First-principles data

When rhombohedral InGa4PAs4 (#160) (under 2 GPa pressure) is calculated with GAM, the volume is 24.3 Å³ per atom.

When Sn2BeCd3Se6 (P3m1) is calculated with DFT-HSE06, the calculated smallest direct gap is 1.033 eV and the hole mass (harmonic mean over directions) is 0.445 m_e.

We ran PET-MAD-S 1.6 (machine-learned potential) on rhombohedral Pb3CdSe2Te2 (#166) (biaxial ε_∥ = -0.75%, (11-20) plane) and found that its energy relative to the unstrained cell is 0.575 meV/atom and its mean in-plane stress, positive in tension is -0.418 GPa.

When HfTa2SiC4 (R3m) is calculated with rVV10 (remark: doubtful: the average over energy may be far from the value at the Fermi level itself, and can even change the other way), the density of states within about 0.2 eV of the Fermi level is 0.182 states/eV per atom.

When VRuCoIn (P4mm) is calculated with r²SCAN+SOC, the net moment is 0.30 μB per atom.

When orthorhombic Sc2CoRh3Sn2 (#69) (uniaxially strained by +3% along [100], zero transverse strain) is calculated with HSE12s, the calculated band gap is 0.00 eV.

When monoclinic CoRu5Sn6 (#12) (biaxial ε_∥ = +1.2%, (001) plane) is calculated with DFT-PBEsol, the net moment is 0.22 μB per atom.

We ran DFT-PBEsol on orthorhombic FePt3 (#63) (remark: not the ground state) and found that its density is 18.57 g/cm³, its mean distance to the nearest neighbour is 2.698 Å, its lattice constant a is 5.468 Å, its lattice constant b is 9.387 Å, its lattice constant c is 4.466 Å and its mean distance from the Pt site to its 12 nearest neighbours is 2.728 Å. Experiment gives FePt3 (isoferroplatinum, Pm-3m) a density of 18.42 g/cm³ (calculated from X-ray cell).